{"formula": "Zn3Cd3S4Te2", "sg": "P3m1", "xc": "DFT (PBEsol)", "elastic Debye temperature [K]": 232.9}
{"formula": "barium calcium aluminum arsenide (Ba2CaAl2As4)", "sg": "C2/m", "xc": "DFT (PBEsol)", "elastic Debye temperature [K]": 268.4}
{"formula": "rhodium copper telluride (RhCuTe4)", "sg": "P2/m", "xc": "DFT (PBEsol)", "elastic Debye temperature [K]": 214.3}
{"formula": "lutetium indium sulfide (Lu3InS6)", "sg": "R3", "xc": "DFT (PBEsol)", "elastic Debye temperature [K]": 251.4}
{"formula": "Cs2Mg2PBi", "sg": "P4mm", "xc": "DFT (PBEsol)", "elastic Debye temperature [K]": 179.3}
{"formula": "AlAgSe2O8", "sg": "C2/m", "xc": "DFT (PBEsol)", "elastic Debye temperature [K]": 323.7}
{"formula": "Ba-Mg-Cu-Ag compound Ba2Mg2CuAg", "sg": "Imma", "xc": "PET-MAD-S 1.6 (machine-learned potential)", "elastic Debye temperature [K]": 154.0}
{"formula": "Rb2KInI4", "sg": "P2/m", "xc": "PET-OMat-S (machine-learned potential)", "elastic Debye temperature [K]": 106.5}
{"formula": "scandium niobium oxide (Sc2Nb2O7)", "sg": "C2/m", "xc": "PET-OMat-S (machine-learned potential)", "elastic Debye temperature [K]": 469.1}
{"formula": "Sr-Mg-Ag-Zn compound SrMgAgZn", "sg": "R3m", "xc": "DFT (PBEsol)", "elastic Debye temperature [K]": 219.5}
{"formula": "Y-Cu-Al compound Y2CuAl", "sg": "P4/mmm", "xc": "DFT (PBEsol)", "elastic Debye temperature [K]": 327.2}
{"formula": "ordered Zn2Sn0.5Si0.5O4", "sg": "I-4", "xc": "SevenNet-0 (machine-learned potential)", "elastic Debye temperature [K]": 359.8}
{"formula": "CaZrO3", "sg": "R3c", "xc": "DFT (PBEsol)", "elastic Debye temperature [K]": 573.6}
{"formula": "TaSiC2", "sg": "Pmn21", "xc": "DFT (PBEsol)", "elastic Debye temperature [K]": 452.2}
{"formula": "SnHg3Se2Te2", "sg": "Fmm2", "xc": "DFT-LDA", "elastic Debye temperature [K]": 164.1}
{"formula": "wolframite-type NbScO4", "xc": "DFT (PBEsol)", "elastic Debye temperature [K]": 543.0}
{"formula": "Al3As2Sb", "sg": "Pmn21", "xc": "PET-MAD-S 1.6 (machine-learned potential)", "elastic Debye temperature [K]": 341.1}
{"formula": "Be2SrAs2", "sg": "P-3m1", "xc": "SOGGA", "elastic Debye temperature [K]": 358.2}
{"formula": "MgGeP2O8", "sg": "C2/m", "xc": "DFT (PBEsol)", "elastic Debye temperature [K]": 652.4}
{"formula": "titanium platinum indium antimonide (Ti2Pt2InSb)", "sg": "I-42d", "xc": "DFT (PBEsol)", "elastic Debye temperature [K]": 291.3}
{"formula": "scandium gallium aluminum nitride (Sc2GaAl3N6)", "sg": "P3m1", "xc": "DFT (PBEsol)", "elastic Debye temperature [K]": 901.4}
{"formula": "lithium strontium thallium chloride (LiSrTlCl6)", "sg": "P312", "xc": "DFT (PBEsol)", "elastic Debye temperature [K]": 123.1}
{"formula": "MgAu2SiS4", "sg": "Pmn2_1", "xc": "DFT (PBEsol)", "elastic Debye temperature [K]": 200.2}
{"formula": "LaPtTe", "sg": "P-6m2", "xc": "HSE06 hybrid DFT", "elastic Debye temperature [K]": 238.8}
{"formula": "Zr3Pd4As4", "sg": "I-42m", "xc": "DFT (PBEsol)", "elastic Debye temperature [K]": 278.4}
{"formula": "Ru2Ni2LaBaGe4", "sg": "C222", "xc": "DFT (PBEsol)", "elastic Debye temperature [K]": 322.7}
{"formula": "HgSr2O2Br2", "sg": "C2/m", "xc": "WC", "elastic Debye temperature [K]": 204.3}
{"formula": "lead magnesium zinc selenide (PbMg3Zn2Se6)", "sg": "Cm", "xc": "DFT (PBEsol)", "elastic Debye temperature [K]": 204.8, "hole mass (harmonic mean over directions) [m_e]": 1.153}
{"formula": "Zn4S3Te", "sg": "I-42m", "xc": "DFT (PBEsol)", "elastic Debye temperature [K]": 307.9}
{"formula": "ordered Ba1.5Sr0.5CoPdN", "sg": "Fmmm", "xc": "SevenNet-0 (machine-learned potential)", "elastic Debye temperature [K]": 216.5}
{"formula": "Zr-Fe compound ZrFe5", "sg": "F-43m", "xc": "DFT (PBEsol)", "elastic Debye temperature [K]": 469.0}
{"formula": "Cu-In-Sn compound CuInSn", "sg": "R-3m", "xc": "PET-OMat-S (machine-learned potential)", "elastic Debye temperature [K]": 200.9}